r2SCAN+rVV10 run on beta-bismuth(I) iodide finished: hole effective mass (harmonic mean over directions) = 0.350 m_0
MACE-MPA-0 (machine-learned potential) run on Fe2CoPt3Ni2 (space group Pmm2), +0.5% biaxial strain in the (001) plane finished: average volume per atom = 13.3 Å³/atom